Computed values

compound & symmetry & functional & result \\
\hline
V$_2$SiO$_6$ & P2$_1$/c, No. 14 & r2SCAN+U & formation energy -2.53 eV/atom \\
PtCu$_2$P$_2$ & Pc, No. 7 & r2SCAN+rVV10 & density 9.12 g/cm³; energy above competing phases 78 meV/atom; cohesive energy 4.70 eV/atom; states at Fermi level 0.17 per eV per atom \\